{"compound": "orthorhombic YMnFeO5", "space_group": "Pbam, orthorhombic", "system": "temperature: 300", "method": "HSE06", "τ_4ph⁻¹/τ_tot⁻¹ for heat-carrying phonons at T = 300 K (HSE06, Boltzmann equation) [%]": 3.8, "Λ50 at 300 K (phonon BTE, HSE06) [nm]": 56.7}
{"compound": "hexagonal Y5Si3C", "space_group": "P6_3/mcm, hexagonal", "method": "r2SCAN", "magnetic moment per atom [μB per atom]": 0.00}
{"compound": "tetragonal InSn2Sb", "space_group": "I-42d, tetragonal", "method": "Boltzmann equation in r2SCAN+rVV10", "remark": "without scattering by electrons; metallic, and in good metals electrons carry most of the heat; the lattice part leaves out scattering by electrons, so may be too high", "lattice thermal conductivity anisotropy ratio κ_max/κ_min at 300 K (BTE, r2SCAN)": 1.05, "lattice thermal conductivity along the least conductive direction at 300 K (BTE, r2SCAN) [W/(m·K)]": 8.02, "direction-averaged lattice contribution to the thermal conductivity at 300 K from Boltzmann transport theory at the r2SCAN level [W/(m·K)]": 8.29}
{"compound": "Ba4In2O", "space_group": "I41/amd", "method": "Boltzmann equation in r2SCAN", "fractional contribution of intermode tunnelling to κph at T = 300 K from the phonon Boltzmann equation in r2SCAN [%]": 22.90, "mean relative phonon linewidth at 300 K (BTE, r2SCAN) [%]": 5.84}
{"compound": "orthorhombic NaRh2O4", "space_group": "Pnma, orthorhombic", "method": "r2SCAN", "remark": "the magnetic order is undecided", "maximum local magnetic moment [μB]": 0.27, "volume magnetization μ0M [T]": 0.16, "absolute DOS spin polarization at EF [%]": 44, "energy change from FM to the most stable non-FM ordering [meV per magnetic atom]": 2}
{"compound": "BaCa2O3", "space_group": "P-3m1", "system": "temperature: 300", "method": "Boltzmann equation in the hybrid HSE06", "average κL at 300 K (HSE06, BTE) [W/(m·K)]": 3.82, "phonon thermal conductivity κph in the direction where it is lowest, from the Boltzmann equation with HSE06 at 300 K [W/(m·K)]": 3.24, "lattice thermal conductivity anisotropy ratio κ_max/κ_min at 300 K (BTE, HSE06)": 1.27, "average fractional linewidth Γ/ω at T = 300 K from the HSE06 phonon BTE [%]": 3.66, "relative coherence contribution to the lattice thermal conductivity at 300 K (BTE, HSE06) [%]": 7.99}
{"compound": "ilmenite-type magnesium metastannate", "space_group": "R-3, rhombohedral", "method": "HSE06", "remark": "or more", "smallest HSE06 direct gap between the first and second conduction bands near the band edge [eV]": 3}
{"compound": "ScZrRu2", "space_group": "Fm-3m", "method": "r2SCAN", "hyperbolic bandwidth [eV]": 0.00, "chroma": 4, "L* value": 75, "CIE a*": 1, "b* component in CIE L*a*b* color space": 4, "smallest eigenvalue of the plasma frequency tensor [eV]": 5.91}